Calculated properties

## ScRhZn4(110) in F-43m, terminated by 2 Zn over ScRhZn2, from the bulk band edges
HSE06 results
electron affinity: 3.09 eV